Computed values

According to DFT-PBEsol, a F$_\text{O}$ center (next to 2 Nb and 1 Ru) in RuNbO$_4$ [#65] (1 in every 16 substituted) has a ΔE$_{sub}$ of -0.35 eV.
According to DFT-PBEsol, a N$_\text{O}$ center (site 2 of 3) in NaLaZr$_2$O$_6$ [#44] (1 in every 18 substituted) has a ΔE$_{sub}$ of 5.41 eV.
At the DFT-PBEsol level, a Ni$_\text{Co}$ center in fluorite-type CoSi$_2$ [#225] (1 in every 8 substituted) shows a ΔE$_{sub}$ of 0.08 eV.
According to DFT-PBE, an In$_\text{Al}$ center (10-fold site) in RuCuAl$_4$ [#166] (1 in every 16 substituted) (remark: doubtful: it includes the strain energy of another functional's geometry) has a ΔE$_{sub}$ of 1.03 eV.
According to DFT-PBEsol, Cd substituting for In (site 2 of 3) in In3Ga2P3As2 [Cm] (1 in 9) (remark: doubtful: it includes the strain energy of another functional's geometry) has a ΔE$_{sub}$ of 0.88 eV.
According to DFT (LDA), a P$_\text{N}$ center in Hf$_2$Mo$_2$CN [#65] (1 in every 4 substituted) (remark: doubtful: it includes the strain energy of another functional's geometry) has a ΔE$_{sub}$ of 4.06 eV.
At the DFT-PBE level, a Bi$_\text{Te}$ center in trigonal Te [#154] (1 in every 27 substituted) (remark: doubtful: it includes the strain energy of another functional's geometry) shows a ΔE$_{sub}$ of -0.13 eV.
At the vdW-DF-C09 level, an Y$_\text{Ca}$ center (site 1 of 3) in CaZnO$_2$ [#156] (1 in every 12 substituted) (remark: doubtful: it includes the strain energy of another functional's geometry) shows a ΔE$_{sub}$ of -1.02 eV.
According to DFT (LDA), a Hg$_\text{Ga}$ center (site 3 of 3) in Ga$_3$AlN$_3$P [#156] (1 in every 12 substituted) (remark: doubtful: it includes the strain energy of another functional's geometry) has a ΔE$_{sub}$ of 2.13 eV.
At the DFT-PBEsol level, Bi substituting for Ta in TaNbN2 [P-6m2] (1 in 9) shows a ΔE$_{sub}$ of 6.31 eV.
At the SevenNet-l3i5+D3(BJ) (machine-learned potential) level, Sb substituting for Sn (site 1 of 2) in MgCdSn2O6 [R3] (1 in 8) shows a ΔE$_{sub}$ of 1.16 eV.
At the MACE-MPA-0+D3(BJ) (machine-learned potential) level, a P$_\text{S}$ center in 1T-SnSSe (1 in every 9 substituted) shows a ΔE$_{sub}$ of 1.72 eV.
According to DFT-PBE, an As$_\text{Sn}$ center (site 1 of 3) in Au$_2$CuSn$_3$ [#164] (1 in every 18 substituted) (remark: doubtful: it includes the strain energy of another functional's geometry) has a ΔE$_{sub}$ of 0.45 eV.
At the r2SCAN+D3(BJ) level, an O$_\text{N}$ center (site 3 of 4) in Ge$_3$N$_4$ [#159] (1 in every 16 substituted) (remark: doubtful: it includes the strain energy of another functional's geometry) shows a ΔE$_{sub}$ of -0.05 eV.
According to DFT-PBEsol, Sn substituting for As (next to 1 As, 2 Ni and 1 Pt) in NiPtAs4 [P21/c] (1 in 16) has a ΔE$_{sub}$ of 0.51 eV.
According to PET-OMat-S (machine-learned potential), substitutional vanadium on the titanium site (site 2 of 2) in HfZrTi$_2$N$_4$ [#119] (1 in every 8 substituted) has a ΔE$_{sub}$ of 1.59 eV.